Task: estimate the r2SCAN shifted to the HSE06 gap result for InSiO₃ in P3̄1m, No. 162.
Answer: long-wavelength limit of the optical refractive index n∞ 1.85, electronic contribution to the dielectric constant 3.42, refractive index at 589 nm 1.89, birefringence in the long-wavelength limit 0.132, 589 nm birefringence 0.158 and V-number 28

Task: estimate the r2SCAN+U shifted to the HSE06 gap result for Ba3Al2MoO8 in P-3m1.
Answer: long-wavelength limit of the optical refractive index n∞ 1.99, electronic contribution to the dielectric constant 3.98, refractive index at 589 nm 2.00, birefringence in the long-wavelength limit 0.037, 589 nm birefringence 0.243 and direct absorption onset at α = 1 μm⁻¹ 1.95 eV

Q: What does r2SCAN+rVV10 shifted to the HSE06 gap give for C14H14N2O2S2 in P-1?
A: The long-wavelength limit of the optical refractive index n∞ is 1.79, the electronic contribution to the dielectric constant is 3.19, the refractive index at 589 nm is 1.84, the birefringence in the long-wavelength limit is 0.211, the 589 nm birefringence is 0.228 and the V-number is 21.

Task: estimate the r2SCAN shifted to the HSE06 gap result for Ca₆Sn₂NF in Fm3̄m, No. 225.
Answer: long-wavelength limit of the optical refractive index n∞ 3.65, electronic contribution to the dielectric constant 13.3, refractive index at 589 nm 3.47, direct absorption onset at α = 1 μm⁻¹ 0.61 eV, theoretical absorption onset energy minus bandgap 0.00 eV and direct absorption onset at α = 10 μm⁻¹ 1.18 eV

Task: estimate the r2SCAN shifted to the HSE06 gap result for Sm3BiO3 in C2/m.
Answer: long-wavelength limit of the optical refractive index n∞ 3.05, electronic contribution to the dielectric constant 9.32, refractive index at 589 nm 3.28, birefringence in the long-wavelength limit 0.749, 589 nm birefringence 0.548 and direct absorption onset at α = 1 μm⁻¹ 1.14 eV

Task: estimate the r2SCAN shifted to the HSE06 gap result for chantalite (CaAl₂SiO₄(OH)₄).
Answer: long-wavelength limit of the optical refractive index n∞ 1.63, electronic contribution to the dielectric constant 2.65, refractive index at 589 nm 1.64, birefringence in the long-wavelength limit 0.022, 589 nm birefringence 0.022 and V-number 79

Task: estimate the r2SCAN+U shifted to the HSE06 gap result for La2MnVO6 in P21/c.
Answer: long-wavelength limit of the optical refractive index n∞ 2.40, electronic contribution to the dielectric constant 5.76, refractive index at 589 nm 3.02, birefringence in the long-wavelength limit 0.108, 589 nm birefringence 0.379 and direct absorption onset at α = 1 μm⁻¹ 1.77 eV

Task: estimate the r2SCAN+rVV10 shifted to the HSE06 gap result for TbYGeBr₂ in P3m1, No. 156.
Answer: long-wavelength limit of the optical refractive index n∞ 3.36, electronic contribution to the dielectric constant 11.3, refractive index at 589 nm 2.40, birefringence in the long-wavelength limit 0.972, 589 nm birefringence 0.936 and direct absorption onset at α = 1 μm⁻¹ 0.91 eV

Q: What does r2SCAN+rVV10 shifted to the HSE06 gap give for K₃Y₂InS₆ in C2/m, No. 12?
A: The long-wavelength limit of the optical refractive index n∞ is 2.20, the electronic contribution to the dielectric constant is 4.86, the refractive index at 589 nm is 2.32, the birefringence in the long-wavelength limit is 0.118, the 589 nm birefringence is 0.165 and the V-number is 13.

As measured, Y2O3 (Ia-3) has a refractive index of 1.915 (at 589 nm, 6-coordinate polymorph) and an electronic permittivity of 3.7 (from n squared).
Q: What does r2SCAN shifted to the HSE06 gap give for Y₂O₃ in P2₁/m, No. 11?
A: The long-wavelength limit of the optical refractive index n∞ is 1.93, the electronic contribution to the dielectric constant is 3.74, the refractive index at 589 nm is 1.96, the birefringence in the long-wavelength limit is 0.038, the 589 nm birefringence is 0.041 and the V-number is 45.

Task: estimate the r2SCAN shifted to the HSE06 gap result for K₃PO₃S in P2₁/m, No. 11.
Answer: long-wavelength limit of the optical refractive index n∞ 1.67, electronic contribution to the dielectric constant 2.78, refractive index at 589 nm 1.69, birefringence in the long-wavelength limit 0.080, 589 nm birefringence 0.089 and V-number 41

Task: estimate the r2SCAN+rVV10 shifted to the HSE06 gap result for Ba2MgAsP in Cmc21.
Answer: long-wavelength limit of the optical refractive index n∞ 2.80, electronic contribution to the dielectric constant 7.86, refractive index at 589 nm 3.39, birefringence in the long-wavelength limit 0.088, 589 nm birefringence 0.127 and direct absorption onset at α = 1 μm⁻¹ 1.64 eV

Q: What does r2SCAN shifted to the HSE06 gap give for palmierite-type Ba₃Nb₂O₈?
A: The long-wavelength limit of the optical refractive index n∞ is 1.92, the electronic contribution to the dielectric constant is 3.68, the refractive index at 589 nm is 1.95, the birefringence in the long-wavelength limit is 0.023, the 589 nm birefringence is 0.023 and the V-number is 39.

Q: What does r2SCAN+rVV10 shifted to the HSE06 gap give for BaAc₂MnS₅ in I4/mcm, No. 140?
A: The long-wavelength limit of the optical refractive index n∞ is 2.42, the electronic contribution to the dielectric constant is 5.85, the refractive index at 589 nm is 2.56, the birefringence in the long-wavelength limit is 0.020, the 589 nm birefringence is 0.037 and the V-number is 12.

Q: What does r2SCAN shifted to the HSE06 gap give for Ba₂YAuO₆ in Fm3̄m, No. 225?
A: The long-wavelength limit of the optical refractive index n∞ is 2.23, the electronic contribution to the dielectric constant is 4.96, the refractive index at 589 nm is 2.32, the V-number is 17, the direct absorption onset at α = 1 μm⁻¹ is 3.52 eV and the theoretical absorption onset energy minus bandgap is 0.13 eV.

Task: estimate the r2SCAN shifted to the HSE06 gap result for Ba₂ZnIrO₆ in Fm3̄m, No. 225.
Answer: long-wavelength limit of the optical refractive index n∞ 2.51, electronic contribution to the dielectric constant 6.32, refractive index at 589 nm 3.08, direct absorption onset at α = 1 μm⁻¹ 2.19 eV, theoretical absorption onset energy minus bandgap 0.39 eV and direct absorption onset at α = 10 μm⁻¹ 2.28 eV

Q: What does r2SCAN+rVV10 shifted to the HSE06 gap give for UI₂Cl in Cmcm, No. 63?
A: The long-wavelength limit of the optical refractive index n∞ is 2.22, the electronic contribution to the dielectric constant is 4.92, the refractive index at 589 nm is 1.91, the birefringence in the long-wavelength limit is 0.331, the 589 nm birefringence is 0.866 and the direct absorption onset at α = 1 μm⁻¹ is 1.77 eV.

Q: What does r2SCAN shifted to the HSE06 gap give for PaFe₄P₁₂ in Im3̄, No. 204?
A: The long-wavelength limit of the optical refractive index n∞ is 4.18, the electronic contribution to the dielectric constant is 17.5, the refractive index at 589 nm is 4.52, the direct absorption onset at α = 1 μm⁻¹ is 1.29 eV, the theoretical absorption onset energy minus bandgap is 0.17 eV and the direct absorption onset at α = 10 μm⁻¹ is 1.38 eV.

Task: estimate the r2SCAN shifted to the HSE06 gap result for ordered K₂MgSn₀.₅Ge₀.₅ in Amm2, No. 38.
Answer: long-wavelength limit of the optical refractive index n∞ 3.40, electronic contribution to the dielectric constant 11.5, refractive index at 589 nm 3.46, birefringence in the long-wavelength limit 0.658, 589 nm birefringence 1.517 and direct absorption onset at α = 1 μm⁻¹ 0.79 eV

Task: estimate the r2SCAN+rVV10 shifted to the HSE06 gap result for C₁₀H₁₆CdN₂O₄S₄ in P1̄, No. 2.
Answer: long-wavelength limit of the optical refractive index n∞ 1.73, electronic contribution to the dielectric constant 3.01, refractive index at 589 nm 1.76, birefringence in the long-wavelength limit 0.243, 589 nm birefringence 0.270 and V-number 37

Task: estimate the r2SCAN shifted to the HSE06 gap result for luzonite-type In₀.₂₅Ga₀.₇₅P in P4̄3m, No. 215.
Answer: long-wavelength limit of the optical refractive index n∞ 2.99, electronic contribution to the dielectric constant 8.93, refractive index at 589 nm 3.36, direct absorption onset at α = 1 μm⁻¹ 2.11 eV, theoretical absorption onset energy minus bandgap 0.06 eV and direct absorption onset at α = 10 μm⁻¹ 3.12 eV

Q: What does r2SCAN shifted to the HSE06 gap + spin-orbit coupling give for Ti₂Pd₂GaBi in I4̄2d, No. 122?
A: The long-wavelength limit of the optical refractive index n∞ is 4.79, the electronic contribution to the dielectric constant is 23.0, the refractive index at 589 nm is 4.63, the birefringence in the long-wavelength limit is 0.016, the 589 nm birefringence is 0.251 and the direct absorption onset at α = 1 μm⁻¹ is 1.05 eV.

Q: What does r2SCAN+U shifted to the HSE06 gap give for MnTa₂(P₂O₇)₃ in P2₁/c, No. 14?
A: The long-wavelength limit of the optical refractive index n∞ is 1.71, the electronic contribution to the dielectric constant is 2.93, the refractive index at 589 nm is 1.75, the birefringence in the long-wavelength limit is 0.036, the 589 nm birefringence is 0.045 and the V-number is 20.

Q: What does r2SCAN+rVV10 shifted to the HSE06 gap give for Cs₂Li₂ThTe₄ in C2/m, No. 12?
A: The long-wavelength limit of the optical refractive index n∞ is 2.38, the electronic contribution to the dielectric constant is 5.69, the refractive index at 589 nm is 2.66, the birefringence in the long-wavelength limit is 0.107, the 589 nm birefringence is 0.192 and the direct absorption onset at α = 1 μm⁻¹ is 2.36 eV.

Q: What does r2SCAN shifted to the HSE06 gap give for CsRbTiO₃ in C2/c, No. 15?
A: The long-wavelength limit of the optical refractive index n∞ is 1.82, the electronic contribution to the dielectric constant is 3.32, the refractive index at 589 nm is 1.85, the birefringence in the long-wavelength limit is 0.091, the 589 nm birefringence is 0.097 and the V-number is 35.

Task: estimate the r2SCAN+rVV10 shifted to the HSE06 gap result for Cs₂Pt₃US₆ in Fmmm, No. 69.
Answer: long-wavelength limit of the optical refractive index n∞ 2.45, electronic contribution to the dielectric constant 5.98, refractive index at 589 nm 2.66, birefringence in the long-wavelength limit 0.234, 589 nm birefringence 0.410 and direct absorption onset at α = 1 μm⁻¹ 2.19 eV

Q: What does r2SCAN shifted to the HSE06 gap give for Rb2Ti(BO3)2 in R-3m?
A: The long-wavelength limit of the optical refractive index n∞ is 1.84, the electronic contribution to the dielectric constant is 3.37, the refractive index at 589 nm is 1.88, the birefringence in the long-wavelength limit is 0.133, the 589 nm birefringence is 0.150 and the V-number is 26.

Experiment gives TlIO3 (phase not stated) a refractive index of 1.87 (at 532 nm, along c, 298 K).
Q: What does r2SCAN shifted to the HSE06 gap give for TlIO₃ in R3m, No. 160?
A: The long-wavelength limit of the optical refractive index n∞ is 2.10, the electronic contribution to the dielectric constant is 4.42, the refractive index at 589 nm is 2.17, the birefringence in the long-wavelength limit is 0.169, the 589 nm birefringence is 0.192 and the V-number is 21.

Measurements on NiAl2O4 (Fd-3m) find a refractive index of 1.875 (at 589 nm).
Task: estimate the r2SCAN+U shifted to the HSE06 gap result for NiAl₂O₄ in Cm, No. 8.
Answer: long-wavelength limit of the optical refractive index n∞ 1.79, electronic contribution to the dielectric constant 3.20, refractive index at 589 nm 1.81, birefringence in the long-wavelength limit 0.008, 589 nm birefringence 0.008 and V-number 54

Q: What does r2SCAN shifted to the HSE06 gap give for YCmV₂O₈ in I4̄m2, No. 119?
A: The long-wavelength limit of the optical refractive index n∞ is 2.04, the electronic contribution to the dielectric constant is 4.15, the refractive index at 589 nm is 2.09, the birefringence in the long-wavelength limit is 0.150, the 589 nm birefringence is 0.161 and the V-number is 29.

Q: What does r2SCAN+rVV10 shifted to the HSE06 gap give for Ag₃At₂Cl in Imm2, No. 44?
A: The long-wavelength limit of the optical refractive index n∞ is 2.48, the electronic contribution to the dielectric constant is 6.15, the refractive index at 589 nm is 2.76, the birefringence in the long-wavelength limit is 0.125, the 589 nm birefringence is 0.167 and the direct absorption onset at α = 1 μm⁻¹ is 1.89 eV.

Q: What does r2SCAN shifted to the HSE06 gap give for K₄(H₂P₂O₇)₂·H₂O in C2/c, No. 15?
A: The long-wavelength limit of the optical refractive index n∞ is 1.50, the electronic contribution to the dielectric constant is 2.24, the refractive index at 589 nm is 1.51, the birefringence in the long-wavelength limit is 0.027, the 589 nm birefringence is 0.027 and the V-number is 85.